When WS2 containing 10^20.65 Ta atoms/cm³, grown at 1100 °C and anion richness 0.8 (0 = anion-poor, 1 = anion-rich) is calculated with VASP (PBEsol) (remark: an upper limit), the log₁₀ of the concentration of compensating charges in cm⁻³ is 12.
When SnS, doped with 10^19 cm⁻³ Na, grown at 400 °C with anion share 1 is calculated with VASP (PBEsol) (remark: an upper limit), the log₁₀ of the concentration of compensating charges in cm⁻³ is 12.
We ran VASP (PBEsol with hybrid band edges) on SnSe, doped with 10^18.63 cm⁻³ Na and 10^19.4 cm⁻³ Pb, grown at 290 °C with anion share 1 (remark: an upper limit) and found that its log₁₀ of the concentration of compensating charges in cm⁻³ is 12.
When Ge grown at 900 °C and doped with Ga to 10^19.92 cm⁻³ is calculated with VASP (PBEsol) (remark: an upper limit), the log₁₀ of the concentration of compensating charges in cm⁻³ is 12.
When diamond (C), doped with 10^19.4 cm⁻³ B, grown at 1700 °C with 10^−1 bar of hydrogen, annealed at 600 °C is calculated with VASP (PBEsol) (remark: hydrogen from H2 or its compound with the anion, whichever gives it the lower chemical potential; an upper limit), the log₁₀ of the concentration of compensating charges in cm⁻³ is 12.
When WSe2 containing 10^20.3 Nb atoms/cm³, grown at 950 °C and anion richness 0.7 (0 = anion-poor, 1 = anion-rich) is calculated with VASP (PBEsol with hybrid band edges) (remark: an upper limit), the log₁₀ of the concentration of compensating charges in cm⁻³ is 12.